{"compound": "ZnEt2 adsorbed on bare GaSb(110)", "system": "coverage 0.63 per nm², reacted: split into ZnC2H5 (on Sb) and C2H5 (on Ga), 1 Zn-C bond opened", "method": "RPBE-D3//r2SCAN+rVV10", "remark": "the same calculation in r2SCAN+rVV10 missed its lab check; other products may be lower", "reactive adsorption energy from the gas (negative if exothermic) [eV]": -1.14}
{"compound": "MeOH adsorbed on bare tetragonal SrTiO3(001), SrO-ended", "system": "coverage 0.83 per nm², reacted: split into CH3O (on Sr) and H (on O), 1 O-H bond opened", "method": "HSE06-D3//r2SCAN+rVV10", "remark": "not checked against measurements; the real surface's reconstruction is left out", "reactive adsorption energy from the gas (negative if exothermic) [eV]": -1.58}
{"compound": "SiMe3(NMe2) adsorbed on bare 4H-SiC(11-20)", "system": "coverage 0.93 per nm², reacted: split into SiC4H12N (on C and Si) and CH3 (on Si), 1 Si-C bond opened", "method": "rev-vdW-DF2//r2SCAN+rVV10", "remark": "the same calculation in r2SCAN+rVV10 missed its lab check; other products may be lower", "reactive adsorption energy from the gas (negative if exothermic) [eV]": -3.97}
{"compound": "Si2H6 adsorbed on Si0.5Ge0.5(100), with OH on each dimer's Si and H on its Ge, on alternate sides of the row", "system": "coverage 0.82 per nm², reacted: split into SiH3 (on Si) and SiOH4 (with OH from the surface, unbound), 1 Si-Si bond opened", "method": "ωB97M-V//r2SCAN+rVV10", "remark": "not checked against measurements; one random arrangement of the alloy; other products may be lower", "reactive adsorption energy from the gas (negative if exothermic) [eV]": -0.86}